Compound; Case; Functional; Shortest Ti-Rh distance [Å]; Bader charge of the Ti solute [e]; Expansion normal to the boundary, relative to the clean one [Å]
Ti at the grain boundary of a Σ5 (001) twist bicrystal of fcc Rh; Rh-site substitution, solute areal density 1.38 nm⁻²; DFT-r2SCAN; 2.60; 1.56; 0.00